DFT results

| crystal | space group | system | method | remark | total spin moment m$_{s}$ of the cell [μB] | highest spin moment of any atom [μB] |
|---|---|---|---|---|---|---|
| rock salt lithium chloride | - | neutral chlorine vacancy defect (Vac$_{Cl}$), 54-atom cell | DFT-PBEsol | - | 1.005 | 0.018 |
| MnO | R-3m | neutral O interstitial, under +4.5% of biaxial strain in the (0001) plane, 32-atom cell | optB86b-vdW+U | - | 0.001 | 4.569 |
| HfS2 | - | Sb substituting for S in a sheet, 12.5% Sb | LAK | doubtful: the moment doesn't fit the electron count, so bands are partly filled on this k-mesh | 0.840 | 0.222 |
| hexagonal Mg$_{2}$CaS$_{3}$O$_{12}$ | P6$_{3}$/m | lithium substitutional on magnesium (Li$_{Mg}$), 1 in 4 | DFT (LDA) | - | 0.999 | 0.061 |
| rhombohedral Al$_{5}$GaN$_{6}$ | R3 | carbon substitutional on nitrogen (C$_{N}$) (site 4 of 4), 16.7% C | optB88-vdW | - | 0.946 | 0.440 |
| NaNO3 | C2/c | Ge substituting for N, 1 in 6 | DFT-PBEsol | doubtful: the moment doesn't fit the electron count, so bands are partly filled on this k-mesh | 0.894 | 0.177 |
| tetragonal GaNi$_{6}$Si | P4/mmm | platinum substitutional on nickel (Pt$_{Ni}$) (next to 8 Ni and 4 Si), 16.7% Pt | DFT-PBE | - | 0.808 | 0.177 |
| Zn3Al2S6 | R3 | In substituting for Zn, 1 in 9 | DFT-PBEsol | doubtful: the moment doesn't fit the electron count, so bands are partly filled on this k-mesh | 0.875 | 0.229 |